First-principles data

Calculations on gaseous AlH(CH3)2 (10 Pa in 100 Pa of N2) with ωB97M(2)//PBE0-D3(BJ) (remark: not checked against measurements) yield a log₁₀ of the equilibrium monomer fraction on a formula-unit basis at 100 °C of -3.2, a log₁₀ of the equilibrium monomer fraction on a formula-unit basis at 200 °C of -1.1, a log₁₀ of the equilibrium monomer fraction on a formula-unit basis at 300 °C of 0.0 and a log₁₀ of the equilibrium monomer fraction on a formula-unit basis at 400 °C of 0.0.
With LAK on r2SCAN geometries, we obtain for P-doped Ge (Fd-3m, 2.0×10²⁰ cm⁻³, 0.463 at.% substitutional P) (periodic dopants in the neutral charge state, undoped r2SCAN lattice vectors, spin-orbit effects omitted, bottom of the conduction band taken at L) (remark: the same calculation in HSE06 missed its lab check; the sampled k-points may miss some valleys) an increase in the optical gap ΔEg,opt (undoped host, equal electron density in jellium) of 0.168 eV, a Drude effective mass of the pure host with as many conduction electrons on a homogeneous positive background of 0.151 mₑ and a bare plasma energy of the jellium-doped host at the same electron density of 1.36 eV.
With ωB97M-V//PBE0-D3(BJ), we obtain for the gas-phase reaction GeMe2Cl2 → GeMe2Cl + Cl a reaction enthalpy for bond cleavage at 298 K of 416.3 kJ mol⁻¹, a reaction free energy at 298 K and 1 bar of 373 kJ mol⁻¹, a reaction free energy at 500 K and 1 bar of 344 kJ mol⁻¹ and a reaction free energy at 700 K and 1 bar of 315 kJ mol⁻¹.
With hybrid DFT (HSE06), we obtain for B(Ga) in GaN (total magnetic moment 1 μB for q = +1 and 0 μB for q = 0) a mass-weighted displacement ΔQ between charge states +1 and 0 of 3.96 amu^½ Å and a ΔR_max between charge states +1 and 0 of 0.56 angstrom.
Calculations on the solute Y(OH)₂(H₂O)-OSi(OH)₃ in liquid H2O (before reaction begins at the bond denoted by the dash) with ωB97M-V/SMD//B3LYP-D4 yield an Y-O WBO (bond to leaving group) of 0.63, an IAO partial charge of the central Y of 1.64 e, a partial charge on the leaving oxygen from intrinsic atomic orbital analysis of -1.03 e, an energy of the highest occupied molecular orbital of -10.566 eV and a LUMO level (possibly a diffuse orbital) of 0.450 eV.
With r2SCAN+rVV10, we obtain for polar orthorhombic (Pca21) ZrO2 with Lu on 6.25% of the cation sites and compensating vacancies on 1.56% of the O sites ((001) film at -2% biaxial strain, one quasi-random Zr30Lu2O63 cell) (remark: not checked against measurements) a mean static k value at fixed strain of 23.5, a static relative permittivity εr along the film normal at constant strain of 27.1, a mean electronic dielectric constant of 4.99, a clamped static relative permittivity along a (long axis) of 19.7, a clamped static relative permittivity along b of 23.7 and a static dielectric tensor component ε33 at fixed strain, with 3 along the polar axis c of 27.1.
With r2SCAN+rVV10 on rescaled rev-vdW-DF2 geometries, we obtain for fluorine substituted for one ruthenium atom 2.2 Å beneath the CsCl-type RuSi(110) surface terminated by both ruthenium and silicon (relaxed F position: off-site) (remark: the same calculation in rev-vdW-DF2 missed its lab check on pure metals; metastable, as the impurity lies over 1 eV lower away from the site) an incorporation energy of F in place of Ru (F supplied by gaseous HF minus ½ H₂, displaced atom going to crystalline Ru) of 3.76 eV and a solute segregation energy (zero at the corresponding site 4.2 Å deep, negative where this site is more stable) of -0.64 eV.
With DD-r2SCAN, we obtain for a F(O)-N(O) pair in bixbyite In₂O₃ (Ia3̄) (lowest-energy configuration for each charge state) (remark: the pair may not be bound; not checked against measurements) a relaxation volume in charge state +2 with the Fermi level at the valence band maximum of 5.0 Å3, a relaxation volume ΔV_rel of the +2 charge state, Fermi energy at the conduction band edge of 16.4 Å3, a min. slope of formation energy vs. (001) biaxial tensile strain across orientational variants of the defect, q = +2, EF = VBM of -129 meV/%, an upper bound over defect orientations of the formation energy change per unit tensile biaxial strain in the (001) plane, charge +2, Fermi level at VBM of 72 meV/%, a strain sensitivity of the defect formation energy under [110] uniaxial tensile stress, signed minimum over orientations (q = +2, Fermi level at VBM) of -69 meV/% and a formation energy change per unit tensile strain under [110] uniaxial stress, highest value over orientations, q = +2, EF at the valence band maximum of 58 meV/%.
Calculations on V(Ca) in CaSi (Cmcm) with r2SCAN + transition-state theory with r2SCAN vibrations (remark: this method missed its lab check on diffusion in compounds; uses lower magnetic states in which it wasn't relaxed) yield a log10(D_defect,c / cm² s⁻¹) at 300 °C of -12.7.
With rev-vdW-DF2//r2SCAN+rVV10, we obtain for the reaction MoCp2H2 → MoH2(C5H5)* + C5H5* (MoCp2H2 = bis(cyclopentadienyl)dihydridomolybdenum) on bare TiN(100) (1.16 nm² cell) (remark: not checked against measurements) a reaction energy from the separated reactants to the adsorbed products of -1.91 eV.
With HSE06 on r2SCAN geometries, we obtain for an In atom (bonded to 5 O; 3.31 Å from the defect) at an O vacancy (charge +2; the missing O was bonded to 2 In, 1 Ga and 1 Zn; nearest metals Zn at 2.5 Å, In at 2.8 Å, Ga at 2.8 Å, In at 3.3 Å and In at 3.5 Å) in a-In–Ga–Zn–O with cation ratio In:Ga:Zn = 3:2:1 (remark: such values missed their lab check, which had only other elements; a learned potential made the glass; includes a lasting rearrangement of the glass) a QCC C_Q for In-115 of 212 MHz.
With r2SCAN on r2SCAN+rVV10 geometries, we obtain for an N atom (bonded to H and 2 C) of intact adsorbed imidazole on dried a-SiO₂ with strained, exposed Si atoms and 1.4 free OH groups per nm² (coverage = 0.69/nm2) (remark: one small patch, and a learned potential made the glass; the surface is metastable, as it has a lower form) a Bader charge on N in the ground state of -1.34 e, a q_Bader(N) with the core hole (hole charge included) of -1.28 e and a screening electrons gained by the adsorbate with the core hole (Bader count, which overstates charge transfer) of 0.12.